Compound; System; Theory; Remark; VBM depth below vacuum [eV]
GaAlO3; sheet; GGA-PBE; doubtful; 8.31